β-N4Si3 (#176), manganese replacing silicon (Mn_Si), charge -2, 5 unpaired electrons, no free-carrier scattering, 1e20 defects/cm³, averaged over directions; HSE06 (partly with r2SCAN force constants) + T-matrix and Boltzmann transport (remark: the same calculation in r2SCAN missed its lab check on dopants that give free carriers; leaves out scattering by the defect's spin or reorientation; may not be converged in the phonon mesh; this method makes the pure crystal's conductivity far too high); lattice thermal conductivity at 300 K with defect scattering from the mass difference only 152 W/m-K
ferroelectric orthorhombic HfO2, aluminum replacing hafnium (Al_Hf), charge +1, spin 1, about C1 symmetry; HSE06 (remark: a lower, rearranged state exists; the electron may be partly the host's own); total net spin on aluminum atoms -0.02 electrons; total net spin on hafnium atoms -0.04 electrons; total net spin on oxygen atoms 2.06 electrons
3C-CSi, niobium replacing carbon (Nb_C); r2SCAN; Bader charge on Nb for defect charge state q = +3 0.96 e; Bader charge on Nb for defect charge state q = +2 0.53 e; Bader charge on Nb for defect charge state q = +1 0.18 e
non-crystalline InGaZnO4 carrying 6.9 OH per nm² of surface, surface Ga atom (bonded to 3 O, and to O of the adsorbate; 1.2 Å below the adsorbate-free surface's top heavy atom) beside intact adsorbed AlMe2(OiPr), coverage 0.86 per nm²; r2SCAN on r2SCAN+rVV10 geometries (remark: one small patch, and a learned potential made the glass; the surface is metastable, as it has a lower form; a bond of the surface opens); Bader effective charge of gallium in the ground state 1.91 e; final-state partial charge on Ga from Bader analysis, including the charge of the core hole 2.30 e